Simulation summary

BaRhPd2Ga4 (space group R-3m), (11-20) facet, 8.5 Å film by DFT-r2SCAN => calculated bandgap energy 0.00 eV
CdZn5S5Se (space group R3), neutral interstitial Cu atom, 24-atom cell by DFT-PBEsol (remark: doubtful) => total spin magnetic moment of the cell 0.333 μB, largest local spin magnetic moment μ_spin 0.049 μB
TiCoSi (space group P-62m), Mg substituting for Co, 1 in 9 by DFT-r2SCAN => lattice constant a 6.018 angstrom, unit-cell edge length c 3.705 angstrom, average of the 12 shortest interatomic distances from the doping site 2.714 angstrom, relative change in volume per atom 2.736 %
NbW2S3Se3 (space group P3m1), neutral vacancy on the W sublattice (site 2 of 2), 36-atom cell by GFN1-xTB (tight binding) (remark: doubtful: it relaxed to a cell whose proportions differ from the given one's by over 8%) => electronic density of states near the Fermi level (within about 0.4 eV) 0.587 states/eV per atom
Ta4N3 (space group Fmmm) by DFT-HSE06 => calculated bandgap energy 0.00 eV
IrPtNi3Al5 (space group P4mm), (1 1 0) facet, 4.1 Å film by DFT-PBEsol => E_vac − EF 4.87 eV
Gd2ZrO5 (space group Cmcm) by SevenNet-l3i5 (machine-learned potential) (remark: without LO-TO splitting) => highest phonon wavenumber at q = 0 (without LO–TO splitting) 664 cm-1
LiLuSTe (space group P3m1) by DFT-HSE06 => calculated smallest direct gap 3.595 eV, directionally averaged hole effective mass (harmonic mean) 0.348 mₑ
ordered Sc0.375In0.25Al0.375N (space group P3m1) by DFT-PBEsol => K0 159 GPa
W4IrRh3Ni16 (space group P-43m) by DFT-r2SCAN => electronic density of states near the Fermi level (within about 0.4 eV) 0.996 states/eV per atom, mixing energy relative to WRhNi4 and WIrNi4 in the F-43m structure 0.394 meV per atom
La5Pt2Sn (space group Fmmm), neutral Sn-on-Pt antisite defect (site 2 of 2), 32-atom cell by DFT-r2SCAN => electronic density of states near the Fermi level (within about 0.4 eV) 0.990 states/eV per atom
Nb2Mo2O11 (space group R-3m), isolated sheet, 2 layers by rVV10 => CBM effective mass 0.58 mₑ